Calculated properties

r2SCAN+rVV10 predicts that the reaction O-H* + Ru(EtCp)2 → O-Ru(EtCp)* + EtCpH (Ru(EtCp)2 = bis(ethylcyclopentadienyl)ruthenium) at a full inhibitor layer of (dimethylamino)trimethylsilane (bound by SiMe3(NMe2) + H* → SiC3H9* + C2H7N; 2.8 per nm²) on amorphous SiO2 with 4.1 OH per nm² (1.45 nm² cell) (remark: an unconfirmed saddle; one patch of a glass that a learned potential made; the slab has a lower form) has a dTS(H–C), reacting atoms of 1.30 Å, a dTS(Ru–O), reacting atoms of 2.26 Å, a dTS(O–H), reacting atoms of 1.30 Å, a TS Ru–C distance (reacting, shortest of 5) of 2.20 Å and a d(Ru–C)_TS, longest of 5 reacting pairs of 2.95 Å.